{"compound": "CrWPt10", "space_group": "I4/mmm", "method": "HSE", "computed bandgap energy [eV]": 0.00}
{"compound": "AgZn2AlSO3", "space_group": "Cm", "method": "HSE", "computed bandgap energy [eV]": 1.84}
{"compound": "ordered Si0.5Sn0.5", "space_group": "Imm2", "system": "-1.5% uniaxial strain along [001]", "method": "Hartree-Fock", "computed bandgap energy [eV]": 4.98}
{"compound": "KTiO3", "space_group": "C2/m", "method": "HSEsol+SOC", "computed bandgap energy [eV]": 3.40}